DFT results

crystal, space group, system, theory, remark, result
MgCd2ZnS4, Cm, -, PET-OMAD-S+D3(BJ) (machine-learned potential), -, G_VRH 18.63 GPa; modulus of elasticity (Hill average) 51.09 GPa
SnPb3O4, I4mm, "sheet, 2 layers", rev-vdW-DF2, doubtful, electron affinity χ 2.27 eV
RuNiAl4(11-20) slab, "R-3m, No. 166", 8.1 Å film, DFT-LDA, -, DOS near E_F (about ±0.2 eV) 0.469 states/eV per atom
rock-salt YS, -, -, PET-OMat-S (machine-learned potential), -, ΔH_f -2.02 eV/atom